Within LAK on r2SCAN geometries, a Ga atom (bonded to 4 O; 3.77 Å from the defect) at an O vacancy (charge 0; the missing O was bonded to 2 In and 1 Ga; nearest metals Ga at 1.7 Å, In at 2.0 Å, In at 2.5 Å, Zn at 2.9 Å and In at 3.0 Å) in amorphous InGaZnO4 (cooled at 270 K/ps) (remark: such values missed their lab check; a learned potential made the glass) is found to have a C_Q (e²qQ/h) of ⁷¹Ga of 14.9 MHz.